Calculated properties

formula & space group & method & remark & magnetic moment [μB/atom] \\
\hline
CoThBr$_{6}$ (cobalt thorium bromide) & R3 & r2SCAN+U & the magnetic order is undecided & 0.4 \\